Calculated properties

## Co1 Ge1 Zr1 (Pnma), elements: metals
r²SCAN results
lowest E_f (antisite pair): 2.53 eV

## Ba6 Cu6 La3 O25 Ta3 (Cmmm)
r2SCAN+U results
net spin moment: 0.0 μB per atom

## B4 C2 La1 Th1 (R-3m)
r²SCAN results
ΔHf: -0.6 eV/atom

## Cr1 In5 Ti1 (Cmmm)
r²SCAN results
V/N: 22 Å3/atom